Relaxed structures from a DFT study of the reaction W(CO)6 → W(CO)5* + CO* (dissociative adsorption) on bare Au(111)

They can include metastable forms and reference structures, such as a clean host or a free molecule. Learned potentials proposed many of the starting structures, and made any amorphous part.

A slab (Au64C6O6W), relaxed in r2SCAN+rVV10 with the first 32 atoms held:
77
Lattice="11.5975 0 0 -5.7987 10.0437 0 0 0 27.5" pbc="T T F"
Au 0 1.674 6
Au 2.899 1.674 6
Au 5.799 1.674 6
Au 8.698 1.674 6
Au -1.45 4.185 6
Au 1.45 4.185 6
Au 4.349 4.185 6
Au 7.248 4.185 6
Au -2.899 6.696 6
Au 0 6.696 6
Au 2.899 6.696 6
Au 5.799 6.696 6
Au -4.349 9.207 6
Au -1.45 9.207 6
Au 1.45 9.207 6
Au 4.349 9.207 6
Au 1.45 0.837 8.367
Au 4.349 0.837 8.367
Au 7.248 0.837 8.367
Au 10.148 0.837 8.367
Au 0 3.348 8.367
Au 2.899 3.348 8.367
Au 5.799 3.348 8.367
Au 8.698 3.348 8.367
Au -1.45 5.859 8.367
Au 1.45 5.859 8.367
Au 4.349 5.859 8.367
Au 7.248 5.859 8.367
Au -2.899 8.37 8.367
Au 0 8.37 8.367
Au 2.899 8.37 8.367
Au 5.799 8.37 8.367
Au 2.893 0.004 10.719
Au 5.79 0.005 10.719
Au 8.689 0.005 10.718
Au 11.59 0.004 10.717
Au 1.445 2.514 10.713
Au 4.342 2.515 10.719
Au 7.238 2.514 10.714
Au 10.139 2.516 10.717
Au -0.01 5.028 10.717
Au 2.893 5.027 10.717
Au 5.792 5.027 10.717
Au 8.691 5.026 10.719
Au -1.457 7.54 10.715
Au 1.441 7.538 10.718
Au 4.341 7.537 10.713
Au 7.241 7.537 10.718
Au -0.006 1.68 13.101
Au 2.891 1.678 13.113
Au 5.787 1.678 13.115
Au 8.683 1.683 13.103
Au -1.458 4.188 13.119
Au 1.442 4.187 13.092
Au 4.34 4.191 13.11
Au 7.236 4.187 13.103
Au -2.907 6.705 13.102
Au -0.014 6.702 13.109
Au 2.888 6.704 13.104
Au 5.788 6.701 13.107
Au -4.36 9.213 13.112
Au -1.46 9.214 13.115
Au 1.438 9.213 13.112
Au 4.338 9.211 13.102
O 10.175 1.117 16.156
O 1.232 4.958 16.156
O 8.154 5.348 16.157
C 10.249 2.106 16.727
C 0.333 4.539 16.728
C -2.626 4.785 16.725
W -1.217 3.813 17.852
C 0.153 2.869 19.048
C 8.876 3.094 19.042
C -1.083 5.475 19.042
O 0.914 2.346 19.72
O 8.039 2.694 19.709
O -1.009 6.398 19.711

A slab (Au64C6O6W), relaxed in r2SCAN+rVV10 with the first 32 atoms held:
77
Lattice="11.5975 0 0 -5.7987 10.0437 0 0 0 27.5" pbc="T T F"
Au 0 1.674 6
Au 2.899 1.674 6
Au 5.799 1.674 6
Au 8.698 1.674 6
Au -1.45 4.185 6
Au 1.45 4.185 6
Au 4.349 4.185 6
Au 7.248 4.185 6
Au -2.899 6.696 6
Au 0 6.696 6
Au 2.899 6.696 6
Au 5.799 6.696 6
Au -4.349 9.207 6
Au -1.45 9.207 6
Au 1.45 9.207 6
Au 4.349 9.207 6
Au 1.45 0.837 8.367
Au 4.349 0.837 8.367
Au 7.248 0.837 8.367
Au 10.148 0.837 8.367
Au 0 3.348 8.367
Au 2.899 3.348 8.367
Au 5.799 3.348 8.367
Au 8.698 3.348 8.367
Au -1.45 5.859 8.367
Au 1.45 5.859 8.367
Au 4.349 5.859 8.367
Au 7.248 5.859 8.367
Au -2.899 8.37 8.367
Au 0 8.37 8.367
Au 2.899 8.37 8.367
Au 5.799 8.37 8.367
Au -0.018 0.044 10.739
Au 2.891 0.004 10.697
Au 5.796 0.002 10.716
Au 8.693 0.004 10.708
Au 4.342 2.518 10.696
Au 7.249 2.507 10.701
Au -2.877 5.008 10.732
Au 2.857 5.016 10.734
Au 5.786 5.037 10.685
Au -1.446 7.536 10.701
Au 1.445 7.536 10.707
Au 4.336 7.541 10.703
Au 7.227 7.536 10.683
Au -1.442 2.526 10.778
Au 1.42 2.526 10.764
Au -0.01 5.009 10.77
Au 7.196 4.178 13.043
Au -2.921 6.745 13.039
Au -4.355 9.194 13.049
Au 8.643 1.648 13.104
Au 2.919 1.665 13.061
Au 5.779 1.671 13.112
Au 4.354 4.197 13.056
Au 2.892 6.719 13.102
Au 5.782 6.704 13.087
Au -0.003 6.756 13.1
Au -1.457 9.224 13.113
Au 1.436 9.214 13.127
Au 4.324 9.201 13.101
Au -1.471 4.199 13.206
Au 1.452 4.21 13.228
Au -0.021 1.659 13.25
C -1.827 4.441 15.312
C 0.452 1.35 15.593
C 1.929 3.944 15.637
O -2.756 5 15.736
O 0.807 0.289 15.87
O 3.023 4.184 15.904
W -0.057 3.357 16.049
C 9.923 2.503 16.922
C -0.115 5.134 17.013
O 9.064 1.99 17.472
O -0.09 6.108 17.609
C 0.767 2.824 17.777
O 1.193 2.543 18.8

A slab (Au64C6O6W), relaxed in r2SCAN+rVV10 with the first 32 atoms held:
77
Lattice="11.5975 0 0 -5.7987 10.0437 0 0 0 27.5" pbc="T T F"
Au 0 1.674 6
Au 2.899 1.674 6
Au 5.799 1.674 6
Au 8.698 1.674 6
Au -1.45 4.185 6
Au 1.45 4.185 6
Au 4.349 4.185 6
Au 7.248 4.185 6
Au -2.899 6.696 6
Au 0 6.696 6
Au 2.899 6.696 6
Au 5.799 6.696 6
Au -4.349 9.207 6
Au -1.45 9.207 6
Au 1.45 9.207 6
Au 4.349 9.207 6
Au 1.45 0.837 8.367
Au 4.349 0.837 8.367
Au 7.248 0.837 8.367
Au 10.148 0.837 8.367
Au 0 3.348 8.367
Au 2.899 3.348 8.367
Au 5.799 3.348 8.367
Au 8.698 3.348 8.367
Au -1.45 5.859 8.367
Au 1.45 5.859 8.367
Au 4.349 5.859 8.367
Au 7.248 5.859 8.367
Au -2.899 8.37 8.367
Au 0 8.37 8.367
Au 2.899 8.37 8.367
Au 5.799 8.37 8.367
Au -0.013 0.021 10.741
Au 2.892 0.004 10.703
Au 5.795 0.006 10.705
Au 8.684 0.042 10.747
Au 1.425 2.511 10.741
Au 4.351 2.533 10.691
Au 7.263 2.527 10.729
Au -0.044 5.012 10.747
Au 2.88 5.038 10.687
Au 5.796 5.023 10.72
Au 8.691 5.001 10.729
Au -1.457 7.533 10.705
Au 1.442 7.537 10.703
Au 4.326 7.541 10.687
Au 7.23 7.519 10.691
Au -1.44 2.505 10.824
Au 2.971 1.671 13.063
Au 5.779 1.665 13.065
Au 1.458 4.24 13.067
Au 4.282 4.216 13.086
Au 7.122 4.257 13.128
Au -2.902 6.717 13.064
Au -0.007 6.731 13.106
Au 2.865 6.715 13.122
Au 5.737 6.738 13.086
Au -4.312 9.146 13.063
Au -1.446 9.204 13.12
Au 1.416 9.194 13.105
Au 4.305 9.172 13.068
Au 0.046 1.647 13.157
Au 8.631 1.671 13.191
Au -1.481 4.244 13.192
C 0.421 1.431 15.14
W 8.457 3.488 15.545
C 8.922 1.494 15.742
C -1.181 4.082 15.741
C 6.495 2.992 15.893
C 7.905 5.434 15.893
O 9.158 0.433 16.126
O -0.144 4.406 16.125
O 0.801 1.208 16.182
O 5.438 2.756 16.264
O 7.579 6.467 16.265
C 8.581 3.416 17.518
O 8.669 3.366 18.66

A slab (Au64C6O6W), relaxed in r2SCAN+rVV10 with the first 32 atoms held:
77
Lattice="11.5975 0 0 -5.7987 10.0437 0 0 0 27.5" pbc="T T F"
Au 0 1.674 6
Au 2.899 1.674 6
Au 5.799 1.674 6
Au 8.698 1.674 6
Au -1.45 4.185 6
Au 1.45 4.185 6
Au 4.349 4.185 6
Au 7.248 4.185 6
Au -2.899 6.696 6
Au 0 6.696 6
Au 2.899 6.696 6
Au 5.799 6.696 6
Au -4.349 9.207 6
Au -1.45 9.207 6
Au 1.45 9.207 6
Au 4.349 9.207 6
Au 1.45 0.837 8.367
Au 4.349 0.837 8.367
Au 7.248 0.837 8.367
Au 10.148 0.837 8.367
Au 0 3.348 8.367
Au 2.899 3.348 8.367
Au 5.799 3.348 8.367
Au 8.698 3.348 8.367
Au -1.45 5.859 8.367
Au 1.45 5.859 8.367
Au 4.349 5.859 8.367
Au 7.248 5.859 8.367
Au -2.899 8.37 8.367
Au 0 8.37 8.367
Au 2.899 8.37 8.367
Au 5.799 8.37 8.367
Au 2.888 0.006 10.716
Au 5.79 0.005 10.716
Au 8.691 0.005 10.716
Au 11.588 0.004 10.717
Au 1.441 2.517 10.718
Au 4.34 2.518 10.716
Au 7.24 2.515 10.717
Au 10.138 2.519 10.717
Au -0.01 5.026 10.715
Au 2.891 5.029 10.716
Au 5.788 5.03 10.716
Au 8.691 5.028 10.716
Au -1.459 7.539 10.717
Au 1.443 7.539 10.716
Au 4.34 7.539 10.719
Au 7.238 7.538 10.716
Au -0.018 1.679 13.1
Au 2.887 1.682 13.105
Au 5.786 1.681 13.105
Au 8.689 1.681 13.108
Au -1.461 4.195 13.12
Au 1.439 4.198 13.103
Au 4.335 4.192 13.109
Au 7.233 4.199 13.095
Au -2.916 6.703 13.106
Au -0.007 6.702 13.097
Au 2.889 6.706 13.115
Au 5.784 6.706 13.114
Au -4.361 9.215 13.11
Au -1.463 9.216 13.104
Au 1.437 9.217 13.108
Au 4.336 9.213 13.115
O 0.752 2.756 16.146
O 7.69 3.365 16.15
O -1.049 7.078 16.158
C -0.041 3.355 16.714
C 8.611 3.741 16.716
C -1.18 6.093 16.725
W -1.403 4.39 17.841
C 9.977 2.732 19.025
C 0.133 5.024 19.04
C -2.728 5.397 19.035
O 9.855 1.81 19.689
O 0.985 5.375 19.714
O 8.135 5.955 19.709

A slab (Au64C6O6W), relaxed in r2SCAN+rVV10 with the first 32 atoms held:
77
Lattice="11.5975 0 0 -5.7987 10.0437 0 0 0 27.5" pbc="T T F"
Au 0 1.674 6
Au 2.899 1.674 6
Au 5.799 1.674 6
Au 8.698 1.674 6
Au -1.45 4.185 6
Au 1.45 4.185 6
Au 4.349 4.185 6
Au 7.248 4.185 6
Au -2.899 6.696 6
Au 0 6.696 6
Au 2.899 6.696 6
Au 5.799 6.696 6
Au -4.349 9.207 6
Au -1.45 9.207 6
Au 1.45 9.207 6
Au 4.349 9.207 6
Au 1.45 0.837 8.367
Au 4.349 0.837 8.367
Au 7.248 0.837 8.367
Au 10.148 0.837 8.367
Au 0 3.348 8.367
Au 2.899 3.348 8.367
Au 5.799 3.348 8.367
Au 8.698 3.348 8.367
Au -1.45 5.859 8.367
Au 1.45 5.859 8.367
Au 4.349 5.859 8.367
Au 7.248 5.859 8.367
Au -2.899 8.37 8.367
Au 0 8.37 8.367
Au 2.899 8.37 8.367
Au 5.799 8.37 8.367
Au 8.696 -0.001 10.696
Au 1.416 2.51 10.719
Au 4.34 2.512 10.699
Au 7.245 2.509 10.687
Au 10.13 2.502 10.711
Au -0.025 5.001 10.727
Au 2.9 5.032 10.692
Au 5.804 5.03 10.699
Au -4.348 7.541 10.732
Au -1.478 7.54 10.732
Au 1.44 7.535 10.703
Au 4.352 7.546 10.699
Au -2.911 10.032 10.738
Au -0.033 10.027 10.739
Au 0.018 0.014 10.791
Au -2.883 5.026 10.774
Au 0.007 6.686 13.048
Au 8.602 1.622 13.068
Au 2.889 1.718 13.06
Au 5.766 1.688 13.081
Au 7.182 4.147 13.087
Au 1.526 4.241 13.072
Au 4.352 4.198 13.113
Au 2.895 6.717 13.121
Au 5.742 6.685 13.073
Au 1.438 9.184 13.108
Au 4.297 9.186 13.108
Au 0.001 1.606 13.187
Au -1.541 4.215 13.209
Au -2.943 6.655 13.167
Au -4.363 9.186 13.203
Au -1.423 9.232 13.171
C -0.629 2.986 14.685
W -2.79 8.289 15.573
C 3.981 0.036 15.829
O -0.552 3.024 15.836
C 7.827 6.503 15.829
C -4.593 9.259 15.793
C -1.024 7.301 15.923
O 4.502 0.999 16.169
O 7.303 5.542 16.17
O -5.551 9.762 16.182
O -0.088 6.764 16.308
C -2.845 8.326 17.553
O -2.882 8.35 18.698

A slab (Au64C6O6W), relaxed in r2SCAN+rVV10 with the first 32 atoms held:
77
Lattice="11.5975 0 0 -5.7987 10.0437 0 0 0 27.5" pbc="T T F"
Au 0 1.674 6
Au 2.899 1.674 6
Au 5.799 1.674 6
Au 8.698 1.674 6
Au -1.45 4.185 6
Au 1.45 4.185 6
Au 4.349 4.185 6
Au 7.248 4.185 6
Au -2.899 6.696 6
Au 0 6.696 6
Au 2.899 6.696 6
Au 5.799 6.696 6
Au -4.349 9.207 6
Au -1.45 9.207 6
Au 1.45 9.207 6
Au 4.349 9.207 6
Au 1.45 0.837 8.367
Au 4.349 0.837 8.367
Au 7.248 0.837 8.367
Au 10.148 0.837 8.367
Au 0 3.348 8.367
Au 2.899 3.348 8.367
Au 5.799 3.348 8.367
Au 8.698 3.348 8.367
Au -1.45 5.859 8.367
Au 1.45 5.859 8.367
Au 4.349 5.859 8.367
Au 7.248 5.859 8.367
Au -2.899 8.37 8.367
Au 0 8.37 8.367
Au 2.899 8.37 8.367
Au 5.799 8.37 8.367
Au -0.004 0.01 10.733
Au 2.877 0.011 10.741
Au 5.79 0.01 10.705
Au 8.696 0.006 10.693
Au 1.441 2.495 10.735
Au 4.32 2.506 10.739
Au 7.24 2.524 10.69
Au -0.03 5.012 10.749
Au 2.9 5.024 10.695
Au 5.797 5.03 10.689
Au 8.699 5.011 10.739
Au -1.463 7.536 10.696
Au 1.45 7.534 10.699
Au 4.345 7.533 10.702
Au -4.367 7.571 10.733
Au -1.433 2.525 10.796
Au 1.49 4.208 13.038
Au 8.633 1.637 13.063
Au 5.815 1.68 13.091
Au 4.352 4.217 13.112
Au 7.178 4.193 13.085
Au -2.923 6.737 13.06
Au 0.018 6.746 13.08
Au 2.89 6.7 13.115
Au 5.769 6.691 13.093
Au -1.427 9.201 13.067
Au 1.439 9.206 13.116
Au 4.302 9.172 13.066
Au -0.016 1.648 13.16
Au 2.965 1.707 13.174
Au -1.485 4.207 13.167
Au -4.353 9.197 13.191
C -1.531 4.339 15.171
W 1.506 0.936 15.573
C -0.527 1.09 15.776
C -4.441 8.932 15.763
C 3.533 0.775 15.878
C 1.671 2.946 15.925
O 9.972 1.182 16.106
O -4.513 7.847 16.138
O 4.62 0.695 16.23
O 1.755 4.026 16.303
O -1.565 4.482 16.293
C 1.44 0.856 17.549
O 1.393 0.807 18.694

A slab (Au64C6O6W), relaxed in r2SCAN+rVV10 with the first 32 atoms held:
77
Lattice="11.5975 0 0 -5.7987 10.0437 0 0 0 27.5" pbc="T T F"
Au 0 1.674 6
Au 2.899 1.674 6
Au 5.799 1.674 6
Au 8.698 1.674 6
Au -1.45 4.185 6
Au 1.45 4.185 6
Au 4.349 4.185 6
Au 7.248 4.185 6
Au -2.899 6.696 6
Au 0 6.696 6
Au 2.899 6.696 6
Au 5.799 6.696 6
Au -4.349 9.207 6
Au -1.45 9.207 6
Au 1.45 9.207 6
Au 4.349 9.207 6
Au 1.45 0.837 8.367
Au 4.349 0.837 8.367
Au 7.248 0.837 8.367
Au 10.148 0.837 8.367
Au 0 3.348 8.367
Au 2.899 3.348 8.367
Au 5.799 3.348 8.367
Au 8.698 3.348 8.367
Au -1.45 5.859 8.367
Au 1.45 5.859 8.367
Au 4.349 5.859 8.367
Au 7.248 5.859 8.367
Au -2.899 8.37 8.367
Au 0 8.37 8.367
Au 2.899 8.37 8.367
Au 5.799 8.37 8.367
Au 5.787 0.01 10.703
Au 11.577 0.008 10.745
Au 1.426 2.505 10.726
Au 4.338 2.511 10.704
Au 7.242 2.509 10.7
Au -0.026 5.024 10.749
Au 2.902 5.023 10.686
Au 5.792 5.032 10.692
Au 8.7 5.01 10.744
Au -1.463 7.539 10.704
Au 1.441 7.537 10.696
Au 4.338 7.551 10.73
Au 7.225 7.559 10.716
Au -2.933 10.037 10.737
Au 2.904 10.033 10.714
Au -1.439 2.534 10.786
Au 2.944 1.689 13.091
Au 5.774 1.668 13.123
Au 8.616 1.653 13.055
Au 1.493 4.204 13.054
Au 4.336 4.187 13.118
Au 7.177 4.174 13.088
Au 2.868 6.679 13.075
Au 5.781 6.652 13.084
Au -2.933 6.751 13.058
Au 0.002 6.76 13.082
Au -1.456 9.224 13.099
Au 1.416 9.208 13.101
Au 0.032 1.671 13.158
Au -1.486 4.214 13.16
Au -4.367 9.205 13.186
Au 4.296 9.182 13.165
C -1.429 4.383 15.163
W 11.478 0.038 15.594
C 0.892 1.803 15.841
C 4.646 8.324 15.841
C -4.149 9.041 15.783
C 9.723 1.029 15.94
O 1.42 2.767 16.176
O 4.078 7.386 16.176
O -3.215 8.479 16.151
O 8.777 1.563 16.311
O -1.394 4.544 16.282
C 11.555 0.006 17.567
O -5.792 10.035 18.713

A slab (Au64C6O6W), relaxed in r2SCAN+rVV10 with the first 32 atoms held:
77
Lattice="11.5975 0 0 -5.7987 10.0437 0 0 0 27.5" pbc="T T F"
Au 0 1.674 6
Au 2.899 1.674 6
Au 5.799 1.674 6
Au 8.698 1.674 6
Au -1.45 4.185 6
Au 1.45 4.185 6
Au 4.349 4.185 6
Au 7.248 4.185 6
Au -2.899 6.696 6
Au 0 6.696 6
Au 2.899 6.696 6
Au 5.799 6.696 6
Au -4.349 9.207 6
Au -1.45 9.207 6
Au 1.45 9.207 6
Au 4.349 9.207 6
Au 1.45 0.837 8.367
Au 4.349 0.837 8.367
Au 7.248 0.837 8.367
Au 10.148 0.837 8.367
Au 0 3.348 8.367
Au 2.899 3.348 8.367
Au 5.799 3.348 8.367
Au 8.698 3.348 8.367
Au -1.45 5.859 8.367
Au 1.45 5.859 8.367
Au 4.349 5.859 8.367
Au 7.248 5.859 8.367
Au -2.899 8.37 8.367
Au 0 8.37 8.367
Au 2.899 8.37 8.367
Au 5.799 8.37 8.367
Au 2.892 0.013 10.692
Au 5.798 0.01 10.697
Au 8.706 0.014 10.739
Au 11.573 0.01 10.724
Au 4.336 2.522 10.703
Au 7.26 2.498 10.724
Au 10.136 2.5 10.726
Au -0.002 5.026 10.693
Au 2.893 5.02 10.704
Au 5.773 5.019 10.683
Au 1.45 7.541 10.697
Au 4.335 7.565 10.725
Au 1.411 2.499 10.756
Au 8.683 5.043 10.752
Au -1.476 7.527 10.759
Au 7.25 7.525 10.751
Au -1.409 4.194 13.037
Au -4.336 9.26 13.038
Au 2.904 1.693 13.105
Au 5.756 1.686 13.114
Au 1.456 4.2 13.107
Au 4.305 4.177 13.132
Au 7.159 4.176 13.053
Au 5.733 6.65 13.058
Au 0.042 6.699 13.086
Au 2.876 6.675 13.116
Au 1.427 9.207 13.057
Au -1.438 9.263 13.086
Au -0.012 1.682 13.196
Au 8.628 1.719 13.16
Au -2.923 6.703 13.177
Au 4.338 9.149 13.162
C -2.876 6.716 15.188
W 9.993 0.768 15.553
C 0.164 1.807 15.753
C 8.996 2.544 15.788
C 5.247 9.067 15.798
C 2.446 9.801 15.925
O 1.094 2.359 16.146
O 8.478 3.516 16.114
O 5.836 8.137 16.127
O -2.809 6.752 16.316
O 1.514 9.269 16.328
C 10.06 0.811 17.53
O 10.102 0.838 18.675
